C20H26MnN4O12S2 [P-1] by r2SCAN+rVV10 → mean Bader charge (N) -1.37 e, mean Bader charge (H) 0.32 e, mean Bader charge (Mn) 1.58 e, mean Bader charge (C) 0.20 e, mean Bader charge (O) -1.37 e, mean Bader charge (S) 4.06 e
Li2PbTiO4 (lithium lead titanium oxide) [Pmn21] by r²SCAN → mean Bader charge (Li) 0.90 e, mean Bader charge (Pb) 1.33 e, mean Bader charge (Ti) 2.20 e, mean Bader charge (O) -1.33 e
intermetallic ZrCr2 [Cmcm] by r²SCAN → mean Bader charge (Zr) 1.12 e, mean Bader charge (Cr) -0.56 e
intermetallic La3Co2 [R-3c] by r²SCAN → mean Bader charge (La) 0.89 e, mean Bader charge (Co) -1.34 e
Rb2GaTe3O12 [R-3m] by r²SCAN → mean Bader charge (Rb) 0.91 e, mean Bader charge (Ga) 2.09 e, mean Bader charge (Te) 3.49 e, mean Bader charge (O) -1.20 e
FeAl2S4 [I-42m] by r²SCAN → mean Bader charge (Fe) 1.09 e, mean Bader charge (Al) 2.34 e, mean Bader charge (S) -1.44 e
C6H12CaO12S2 [P-1] by r2SCAN+rVV10 → mean Bader charge (Ca) 1.68 e, mean Bader charge (H) 0.55 e, mean Bader charge (C) 0.16 e, mean Bader charge (O) -1.33 e, mean Bader charge (S) 3.40 e
SrCaW2O8 (strontium calcium tungsten oxide) [I-4m2] by r²SCAN → mean Bader charge (Sr) 1.68 e, mean Bader charge (Ca) 1.69 e, mean Bader charge (W) 2.92 e, mean Bader charge (O) -1.15 e
AgBi2Se3F [P21/m] by r²SCAN → mean Bader charge (Ag) 0.40 e, mean Bader charge (Bi) 1.37 e, mean Bader charge (Se) -0.79 e, mean Bader charge (F) -0.78 e
Li2Cu2ZrS4 (lithium copper zirconium sulfide) [C2/m] by r²SCAN → mean Bader charge (Li) 0.91 e, mean Bader charge (Cu) 0.46 e, mean Bader charge (Zr) 2.13 e, mean Bader charge (S) -1.21 e
intermetallic Hf2ZrRh3 [P-3m1] by r²SCAN → mean Bader charge (Hf) 1.62 e, mean Bader charge (Zr) 1.55 e, mean Bader charge (Rh) -1.59 e
intermetallic CaAg4In2 [R-3m] by r²SCAN → mean Bader charge (Ca) 1.39 e, mean Bader charge (Ag) -0.28 e, mean Bader charge (In) -0.13 e
SrMg2In3 [Cmcm] by r²SCAN → mean Bader charge (Sr) 1.36 e, mean Bader charge (Mg) 1.39 e, mean Bader charge (In) -1.38 e
SrCuAsSe3 [P21/m] by r²SCAN → mean Bader charge (Sr) 1.50 e, mean Bader charge (Cu) 0.29 e, mean Bader charge (As) 0.72 e, mean Bader charge (Se) -0.84 e
Hg2TcF5 (mercury technetium fluoride) [C2/m] by r2SCAN+rVV10 → mean Bader charge (Hg) 0.52 e, mean Bader charge (Tc) 2.32 e, mean Bader charge (F) -0.67 e
Sc3SeBr7 [P3m1] by r2SCAN+rVV10 → mean Bader charge (Sc) 1.88 e, mean Bader charge (Se) -1.06 e, mean Bader charge (Br) -0.66 e
LiSrPdAs2 (lithium strontium palladium arsenide) [I-4m2] by r²SCAN → mean Bader charge (Li) 0.86 e, mean Bader charge (Sr) 1.41 e, mean Bader charge (Pd) -0.49 e, mean Bader charge (As) -0.89 e
yttrium sesquiselenide (Y2Se3) [P21/m] by r2SCAN+rVV10 → mean Bader charge (Y) 1.95 e, mean Bader charge (Se) -1.30 e
K2CoBr5 (potassium cobalt bromide) [I4mm] by r2SCAN+U+rVV10 → mean Bader charge (K) 0.87 e, mean Bader charge (Co) 1.06 e, mean Bader charge (Br) -0.56 e
intermetallic YScPd2Al4 [Amm2] by r²SCAN → mean Bader charge (Y) 1.63 e, mean Bader charge (Sc) 1.55 e, mean Bader charge (Pd) -3.19 e, mean Bader charge (Al) 0.80 e
Na4CdTeO6 [C2] by r²SCAN → mean Bader charge (Na) 0.87 e, mean Bader charge (Cd) 1.26 e, mean Bader charge (Te) 3.31 e, mean Bader charge (O) -1.34 e
MnFe3 [I4/mmm] by r²SCAN → mean Bader charge (Mn) 0.34 e, mean Bader charge (Fe) -0.11 e
Na2PbF4 (sodium lead fluoride) [Fd-3m] by r²SCAN → mean Bader charge (Na) 0.90 e, mean Bader charge (Pb) 1.53 e, mean Bader charge (F) -0.83 e
intermetallic Sc3Ni [Pnma] by r²SCAN → mean Bader charge (Ni) -2.95 e